Calculated properties

Compound; Space group; System; Method; Remark; Isotropic hyperfine interaction with the ²⁹Si nucleus [MHz]; ²⁹Si anisotropic hyperfine parameter b (with A∥ = a + 2b) [MHz]
beta-Si3N4; P63/m; vanadium (V, which isn't a vacancy) on Si's site, charge -1, spin 1, about Cs symmetry, nucleus: Si with 4 N at 1.67 to 1.75 Å, 3.07 Å from the atom with the most spin, mean of 2 alike; DD-PBE0 on HSE06 geometries; the isotropic part lacks core polarization; -8.74; -0.56